Computed values

At the r2SCAN meta-GGA level, orthorhombic DyNiSn (No. 62) shows a shear modulus μ of 46 GPa and a Young's modulus (Y) of 119 GPa.
According to r2SCANh, orthorhombic Sr$_3$VHO$_4$ (No. 47) has a formation energy per atom of -2.65 eV per atom.
At the r2SCAN+rVV10 level, hexagonal Sc$_2$CF$_2$ (No. 186) shows a bulk modulus B of 74 GPa.
According to the RPA on formation and cohesion (on PBEsol's orbitals), monoclinic NbB$_3$ (No. 12) has an E$_f$ (RPA) of -0.50 eV per atom.
According to r2SCAN meta-GGA, monoclinic PbLa$_2$CuO$_6$ (No. 14) has a formation energy per atom of -2.29 eV per atom.
According to r2SCAN+rVV10, tetragonal LiZnAs (No. 129) has a volume per atom of 17.1 Å3/atom.
At the r2SCAN+U level, trigonal BiCr$_2$O$_6$ (No. 162) shows a theoretical density of 6.54 g cm⁻³, an E$_{hull}$ (compound itself excluded from the hull) of 77 meV/atom and a total DOS at the Fermi energy of 0.41 per eV per atom.
According to DFT (PBE), LaCrN3 (Pm-3m) has a theoretical density of 6.85 g cm⁻³, an E$_{hull}$ (compound itself excluded from the hull) of 220 meV/atom, an energy of cohesion of 5.45 eV per atom and a total DOS at the Fermi energy of 0.47 per eV per atom.
At the r2SCAN meta-GGA level, Tl7CuF9 (C2/m) shows a largest site-resolved magnetic moment of 0.69 μ_B, a magnetic polarization J of 0.00 T and an E(lowest non-FM order) − E(FM) of -89 meV per magnetic atom.
At the DFT (PBE) level, tetragonal Sn (No. 96) shows a theoretical density of 6.26 g cm⁻³, an E$_{hull}$ (compound itself excluded from the hull) of 63 meV/atom, an energy of cohesion of 3.11 eV per atom and a total DOS at the Fermi energy of 0.03 per eV per atom. As measured, Sn (I41/amd) has a cohesive energy of 3.12 eV per atom (sublimation energy). As measured, Sn (white tin, I41/amd) has a density of 7.3 g/cm³ (293 K).
According to HSE06 hybrid DFT, orthorhombic CuPS (No. 62) has a net magnetic moment μ of 0.00 Bohr magnetons per atom.
According to r2SCAN meta-GGA, trigonal Mg$_3$Ni$_2$Cu$_3$Sb$_3$ (No. 156) has a net magnetic moment μ of 0.00 Bohr magnetons per atom.